Task: estimate the transition-state theory on r²SCAN+rVV10 result for the reaction Se-Se + H2 → Se-H + H-Se of one molecule with one Se-Se bond in amorphous As2Se3 (at one 2.36 Å bond picked as typical, with the attacked Se bonded to 1 Se and 1 As, and the leaving Se to 1 Se and 1 As at an angle of 97° to the bond) (remark: not checked against measurements; a learned potential made the glass; other bonds change too; no tunnelling or back reaction).
Answer: log10 of the prefactor in s⁻¹ (including the zero-point term, 25 °C) 12.5, log10 of the rate constant in s⁻¹ (once the molecule is beside the bond, 400 °C) 5.0, log10 of the rate per bond in s⁻¹ (in equilibrium with the gas at 1 bar, 400 °C) -5.0, log10 of the prefactor in s⁻¹ (including the zero-point term, 400 °C) 12.1, log10 of the rate constant in s⁻¹ (once the molecule is beside the bond, 900 °C) 7.9 and log10 of the rate per bond in s⁻¹ (in equilibrium with the gas at 1 bar, 900 °C) 0.0

Task: estimate the transition-state theory on r²SCAN+rVV10 result for the reaction Si-H + H2S → Si-SH + H2 of one molecule with one Si-H bond in a-SiC:H with 42 at.% H (modeled as Si₄₀C₄₄H₆₀) (cleavage of one typical 1.51 Å bond between the attacked Si (bonded to 1 H, 3 C) and H (bonded to 1 Si)) (remark: not checked against measurements; the glass is a bond-switching model; no tunnelling or back reaction).
Answer: log10 of the prefactor in s⁻¹ (including the zero-point term, 900 °C) 13.2

Q: What does transition-state theory on r²SCAN+rVV10 give for the reaction Si-N + HCl → Si-Cl + H-N of one molecule with one Si-N bond in amorphous Si4O5N2 (at one 1.73 Å bond picked as typical, with the attacked Si bonded to 2 O and 2 N, and the leaving N to 3 Si at angles of 107° and 129° to the bond) (remark: not checked against measurements; a learned potential made the glass; the attacked bond doesn't fully break; no tunnelling or back reaction)?
A: The log10 of the prefactor in s⁻¹ (including the zero-point term, 900 °C) is 11.9.

Task: estimate the transition-state theory on r²SCAN+rVV10 result for the reaction Si-O + NH3 → Si-NH2 + H-O of one molecule with one Si-O bond in low-density non-crystalline SiO₂ (at a typical Si–O–Si linkage of 146°, breaking bond 1.61 Å, target Si bonded to 4 O, leaving O to 2 Si) (remark: not checked against measurements; the glass is a bond-switching model; rough, as the saddle's unstable mode wasn't resolved; the starting state may be no true minimum; no tunnelling or back reaction).
Answer: log10 of the prefactor in s⁻¹ (including the zero-point term, 25 °C) 10.7, log10 of the rate constant in s⁻¹ (once the molecule is beside the bond, 400 °C) -5.5, log10 of the prefactor in s⁻¹ (including the zero-point term, 400 °C) 10.2, log10 of the rate constant in s⁻¹ (once the molecule is beside the bond, 900 °C) 1.0 and log10 of the prefactor in s⁻¹ (including the zero-point term, 900 °C) 10.0